Simulation summary

Crystal	Symmetry	Case	Theory	Remark	Result	measured
Co3Pd3In2Sn2	Pmm2, no. 25	in the Co3Pd3In2Bi2 lattice	PBE+rVV10L	-	density of states within about 0.2 eV of the Fermi level 0.902 states/eV per atom; spin polarisation near the Fermi level -38.44 %; largest spin moment on one atom 1.324 μB	-
InAl2P2Sb	P3m1	on the lattice of InAl2P2As	HSE06	-	calculated band gap 1.1 eV	-
ordered ZnSe0.5Te0.5	P3m1, no. 156	-	Stillinger-Weber (force field)	-	bulk modulus 78 GPa	-
CuSeS	Pca21, no. 29	+2% isotropic strain within the (001) plane	PBE	-	lattice constant a 6.126 Å; lattice constant b 6.138 Å; lattice constant c 5.889 Å; density 5.237 g/cm³; mean distance to the nearest neighbour 2.284 Å; shortest distance from Se to its first shell of neighbours 2.215 Å	-
NbAlN2	P-3m1, no. 164	+1.2% isotropic strain within the (0001) plane	r2SCAN	without LO-TO splitting	highest zone-center phonon 701 cm-1	-
zinc diselenide	P-3m1, no. 164	-	PBE+D3(BJ)	-	volume 19 Å³/atom	-
SnMgSTe	R3m	-	GW (G₀W₀@PBE)	-	calculated band gap 0.5 eV	-
β-Li2TiO3	C2/c	+2% biaxial strain in the (100) plane	PBEsol	doubtful	electron effective mass 1.73 m_e	-
AgInIr4O8	F-43m	-	PBEsol	-	calculated band gap 0.0 eV	-
GeSi5	P3m1, no. 156	+2.25% isotropic strain within the (0001) plane	PBEsol	-	energy relative to the unstrained cell 12.94 meV/atom; mean in-plane stress, positive in tension 4.385 GPa	-
Pb3GeSSe7	-	two-dimensional crystal	PBE	doubtful	work function 5.8 eV	-
wurtzite AlAs	P63mc	+2.4% biaxial strain in the (10-10) plane	HSE06@PBE	-	calculated band gap 2.1 eV	unstrained AlAs (phase not stated): band gap = 2.2 eV (at 0 or 4 K)